DFT results

Task: estimate the PBEsol result for ordered Hf$_{1.5}$Ti$_{0.5}$BiP (No. 156).
Answer: formation energy -0.87 eV per atom